GaMgTm (space group P-62m); DFT (r2SCAN) (remark: 4f moments left out); magnetic moment: 0.0 μB/atom
AlHf3C2 MAX phase, interstitial H atom (H_i); DFT (r2SCAN); binding energy for single-H insertion: 0.36 eV; ΔV on adding one H atom: -0.9 Å3; change in total magnetic moment of the cell on adding one H atom: 0.00 μB
SbB3O6 (space group C2); DFT (r2SCAN); high-frequency dielectric constant ε∞ (r2SCAN): 3.25
NbTi8AlCa10Si10O50 (space group P-1); DFT (r2SCAN); density: 3.58 g/cm^3; decomposition energy (negative if stable): 2 meV atom⁻¹; cohesive energy: 6.52 eV atom⁻¹
V2SiO4 (space group Pnma); r²SCAN+U; density: 4.16 g/cm^3; decomposition energy (negative if stable): 27 meV atom⁻¹
InTi2N MAX phase, interstitial O atom (O_i); DFT (r2SCAN); binding energy for single-O insertion: 2.83 eV; ΔV on adding one O atom: 10.9 Å3; change in total magnetic moment of the cell on adding one O atom: 0.00 μB
Pb2Rb2Se3 (space group C2/c); r²SCAN+rVV10; density: 5.71 g/cm^3; decomposition energy (negative if stable): -9 meV atom⁻¹; cohesive energy: 3.23 eV atom⁻¹
TaCuO3 (space group C2/m), (110)-oriented surface; the study of adsorption in HSE06+D4 (starting from r²SCAN's structures); CO adsorption energy (HSE06+D4): -0.54 eV
SnSb4Se4 (space group P-3m1); r²SCAN+rVV10; magnetic moment: 0.0 μB/atom
ordered CdTe0.8Se0.2 (space group P3m1), (11-21)-oriented surface; DFT (r2SCAN); surface energy σ: 0.3 J m⁻²
WIn2O6 (space group P2_12_12_1), start: r²SCAN; GW (G0W0@r²SCAN); computed Eg: 4.4 eV
Mn2VO7P (space group Cm); r²SCAN+U; density: 3.81 g/cm^3; decomposition energy (negative if stable): -12 meV atom⁻¹
Ba7TiO2(O2)7 (space group Cm), (100) surface; DFT (PBEsol) (remark: may be polar); surface energy σ: 0.5 J m⁻²
alpha-Ga2O3; r²SCAN+rVV10; elongation of the equilibrium crystal habit: 1; Wulff shape flatness: 1.134; area fraction of the dominant facet family in the Wulff shape: 48 %; ⟨γ⟩_Wulff: 1.71 J m⁻²; energy of formation of a 5 nm nanocrystal: -2.012 eV atom⁻¹; degree of sphericity of the equilibrium crystal habit: 0.95
V3C2 (space group Cmcm), interstitial Ne atom (Ne_i); DFT (r2SCAN); change in total magnetic moment of the cell on adding one Ne atom: 0.00 μB
ScSr11Ba24O36 (space group Pmm2); r²SCAN0; computed Eg: 0.0 eV